amorphous In-Ga-Zn oxide (In:Ga:Zn = 3:1:1), O atom (bonded to 3 In and 1 Ga at 1.81 to 2.29 Å), defect-free, quenched sample 2 by r²SCAN with semicore states (remark: such values missed their lab check; a learned potential made the glass) → quadrupole coupling C_Q of ¹⁷O -3.19 MHz
clean Cu(100) surface after uptake of 7.9 H atoms/nm², removal of one surface atom as CuH(g), surface area of 1.01 nm² per cell by r²SCAN+rVV10 (remark: not checked against measurements; a rebuilt layer, which a real surface needn't reach; an upper bound) → removal energy (at the easiest site found, with any ligands taken from the surface) 4.09 eV
(2×2)-O_fcc/Ir(111) at θ_O = 0.25, S atom (bonded to H and C, and to Ir of the surface; donating an H bond to O) of intact adsorbed BuSH, 0.98 nm⁻² coverage by RPBE ΔSCF on r²SCAN+rVV10 geometries (remark: its lab check passed, but had no case like this) → core-level S 2p3/2 binding energy (from the Fermi level, calibrated to one measured line) 163.39 eV
gas-phase electron-impact dissociative ionization e + SiFClBrI → SiFClI⁺ + Br + 2e by CCSD(T)//ωB97X-D3(BJ) (remark: not checked against measurements) → thermochemical threshold energy at 0 K 11.68 eV